Calculated properties

When Br-doped 2H-MoS$_2$ (P63/mmc) with 1.56% of S sites substituted (5.8×10²⁰ cm⁻³) (no SOC, bulk layered, periodic neutral dopants at the undoped r2SCAN+rVV10 lattice constants, m site) is calculated with r²SCAN on r²SCAN+rVV10 geometries (remark: not checked against measurements; another form is close in energy, and other methods may prefer it), the calculated mean energy of the in-gap dopant band (majority spin, VBM = 0) is 0.73 eV, the calculated lower edge of the spin-up (majority) impurity band in the bandgap relative to E$_V$ is 0.67 eV, the calculated majority-spin in-gap impurity band maximum above the valence band edge is 0.79 eV, the electron occupancy of the in-gap impurity band in the majority-spin channel is 99 %, the Br character of the majority-spin in-gap impurity band is 10 % and the percentage of the dopant-induced majority-spin band in the gap residing on the atoms next to bromine is 60 %. When AlSb (F-43m) with 6.25% of the Al atoms replaced by Ge (1.1×10²¹ cm⁻³) (periodic impurity array (q = 0), undoped r2SCAN+rVV10 latt. params., w/o SOC) is calculated with DFT-r2SCAN (remark: not checked against measurements), the calculated mean energy of the in-gap dopant band (majority spin, VBM = 0) is 1.11 eV, the calculated lower edge of the spin-up (majority) impurity band in the bandgap relative to E$_V$ is 0.66 eV, the calculated majority-spin in-gap impurity band maximum above the valence band edge is 1.23 eV, the electron occupancy of the in-gap impurity band in the majority-spin channel is 75 %, the Ge character of the majority-spin in-gap impurity band is 21 % and the percentage of the dopant-induced majority-spin band in the gap residing on the atoms next to germanium is 50 %. We ran DFT-r2SCAN on ZnS in the cubic F-43m structure with 3.12% of the Zn atoms replaced by In (8.0×10²⁰ cm⁻³) (periodic charge-neutral doping, pristine r2SCAN lattice constants, SOC not included) (remark: not checked against measurements; its carriers are neither clearly free nor bound) and found that its calculated mean energy of the in-gap dopant band (majority spin, VBM = 0) is 2.57 eV, its calculated lower edge of the spin-up (majority) impurity band in the bandgap relative to E$_V$ is 2.26 eV, its calculated majority-spin in-gap impurity band maximum above the valence band edge is 2.63 eV, its electron occupancy of the in-gap impurity band in the majority-spin channel is 97 %, its In character of the majority-spin in-gap impurity band is 44 % and its percentage of the dopant-induced majority-spin band in the gap residing on the atoms next to indium is 43 %. We ran LAK on r²SCAN geometries on crystalline InAlP$_2$ (P-4m2) with 6.8×10²⁰ cm⁻³ of Sn impurities at 6.25% In-site occupancy (ordered alloy supercell, periodic charge-neutral doping, pristine r2SCAN lattice constants, SOC not included) (remark: not checked against measurements; its carriers are neither clearly free nor bound) and found that its calculated mean energy of the in-gap dopant band (majority spin, VBM = 0) is 2.19 eV, its calculated lower edge of the spin-up (majority) impurity band in the bandgap relative to E$_V$ is 1.99 eV, its calculated majority-spin in-gap impurity band maximum above the valence band edge is 2.26 eV, its electron occupancy of the in-gap impurity band in the majority-spin channel is 94 %, its Sn character of the majority-spin in-gap impurity band is 28 % and its percentage of the dopant-induced majority-spin band in the gap residing on the atoms next to tin is 41 %. We ran TASK on r²SCAN geometries on BN in the cubic F-43m structure with 1.56% of the B atoms replaced by Zn (1.3×10²¹ cm⁻³) (periodic charge-neutral doping, pristine r2SCAN lattice constants, SOC not included) (remark: not checked against measurements; its carriers are neither clearly free nor bound; the valence band edge is ill-defined) and found that its calculated mean energy of the in-gap dopant band (majority spin, VBM = 0) is 0.10 eV, its calculated lower edge of the spin-up (majority) impurity band in the bandgap relative to E$_V$ is -0.01 eV, its calculated majority-spin in-gap impurity band maximum above the valence band edge is 0.24 eV, its electron occupancy of the in-gap impurity band in the majority-spin channel is 99 %, its Zn character of the majority-spin in-gap impurity band is 14 % and its percentage of the dopant-induced majority-spin band in the gap residing on the atoms next to zinc is 30 %. When substitutionally doped 2H-MoSe$_2$ (P63/mmc, F on Se, site fraction 6.25%, N_F = 2.0×10²¹ cm⁻³) (no SOC, bulk layered, periodic neutral dopants at the undoped r2SCAN+rVV10 lattice constants, m site) is calculated with r²SCAN on r²SCAN+rVV10 geometries (remark: not checked against measurements; another form is close in energy, and other methods may prefer it), the calculated mean energy of the in-gap dopant band (majority spin, VBM = 0) is 0.24 eV, the calculated lower edge of the spin-up (majority) impurity band in the bandgap relative to E$_V$ is 0.10 eV, the calculated majority-spin in-gap impurity band maximum above the valence band edge is 0.42 eV, the electron occupancy of the in-gap impurity band in the majority-spin channel is 100 %, the F character of the majority-spin in-gap impurity band is 6 % and the percentage of the dopant-induced majority-spin band in the gap residing on the atoms next to fluorine is 75 %. We ran LAK on r²SCAN geometries on Se-doped AlN (P63mc, 1.39% of N sites substituted, 6.7×10²⁰ cm⁻³) (neutral dopant superlattice, lattice fixed at the undoped r2SCAN value, C$_s$ site, without SOC) (remark: not checked against measurements) and found that its calculated mean energy of the in-gap dopant band (majority spin, VBM = 0) is 3.99 eV, its calculated lower edge of the spin-up (majority) impurity band in the bandgap relative to E$_V$ is 3.90 eV, its calculated majority-spin in-gap impurity band maximum above the valence band edge is 4.02 eV, its electron occupancy of the in-gap impurity band in the majority-spin channel is 100 %, its Se character of the majority-spin in-gap impurity band is 0.0 % and its percentage of the dopant-induced majority-spin band in the gap residing on the atoms next to selenium is 23 %. We ran DFT-r2SCAN on GaN (P63mc) with Pb on 1.39% of the Ga sites (6.1×10²⁰ cm⁻³) (periodic array of neutral dopants, at the undoped r2SCAN lattice, no spin-orbit coupling) (remark: not checked against measurements; its carriers are neither clearly free nor bound) and found that its calculated mean energy of the in-gap dopant band (majority spin, VBM = 0) is 1.96 eV, its calculated lower edge of the spin-up (majority) impurity band in the bandgap relative to E$_V$ is 1.73 eV, its calculated majority-spin in-gap impurity band maximum above the valence band edge is 2.02 eV, its electron occupancy of the in-gap impurity band in the majority-spin channel is 99 %, its Pb character of the majority-spin in-gap impurity band is 30 % and its percentage of the dopant-induced majority-spin band in the gap residing on the atoms next to lead is 51 %.